According to HSE06, an O vacancy with added NH near the interface of amorphous La2O3 on amorphous SiO2 (0.5 Å into the amorphous La2O3 from interface 1) (remark: one site in one model; shallow levels aren't counted; the passivant doesn't stay bonded at the defect; includes a wider rearrangement of the stack; a more oxidized form may be more stable; its depth differs with its charge) has a stable defect charge at EF − EV = 0, with EV that of a-La2O3 of 6 e and an equilibrium charge state at EF = EC in a-La2O3 of -2 e.